{"compound": "Mn₃N₂", "space_group": "P4/mmm", "system": "Zn atom occupying a Mn lattice site (ZnMn) (5-fold site), 1 in 24", "method": "DFT-PBEsol", "DOS within ~0.4 eV of EF [states/eV per atom]": 0.615, "spin polarisation in the vicinity of the Fermi level [%]": 3.86, "total magnetic moment per cell [μ_B]": 2.812, "maximum atom-resolved spin moment [μ_B]": 2.661}